DFT results

| crystal | symmetry | case | experimental value | functional | remark | computed band gap [eV] |
|---|---|---|---|---|---|---|
| rhombohedral yttrium oxide chloride | - | - | - | DSH | - | 7.6 |
| Nb5AlC2 | No. 187 | - | - | GGA-PBEsol | - | 0.0 |
| cubic rhenium(VI) oxide | - | pressure: 3 GPa | ReO3 (Pm-3m) at ambient pressure: band gap = 0 eV (metallic, no gap) | r²SCAN | - | 0.0 |
| InB5P6 | No. 146 | - | - | revM11 | - | 6.0 |
| rubidium hexachlorozirconate (Rb2ZrCl6) | No. 148 | ε_biax = +3.6% in the (11-20) plane, all other strains zero | - | HSEsol | doubtful: a control may not isolate what it is meant to, or may not be quite as described | 4.8 |
| Sc6WO12 | No. 148 | - | - | TPSSh | - | 4.3 |
| nitrogen monosulfide (NS) | No. 14 | pressure: 3 GPa | - | r2SCAN+D3(BJ) | doubtful: a label or description may not fit the structure that was computed | 1.8 |
| D023 Pd3In | - | +1% uniaxial deformation along [001] | - | HSE | - | 0.0 |
| CsKBe2Br6 | No. 8 | ε_biax = +1.5% in the (100) plane, all other strains zero | - | HSE | - | 5.6 |
| ZrSn2S3Se3 | No. 156 | - | - | LDA | - | 0.4 |
| carborundum (SiC) | No. 156 | - | SiC (α, P63mc): band gap = 2.99 eV (300 K, indirect) | HISS | - | 3.2 |
| Ru2Al2Ge | P-3m1 | - | - | HSE | - | 0.0 |
| Al4Si4Te3S | No. 6 | - | - | HSE | - | 1.5 |
| Cd3Hg2S3Se2 | No. 160 | - | - | GGA-PBEsol | - | 0.0 |
| Zr2Ru3PdSi3 | No. 38 | - | - | HSE12 | - | 0.0 |
| CsAuMgTe2 | Cmme | -1.5% biaxial strain in the (010) plane | - | RS-DDH | - | 3.3 |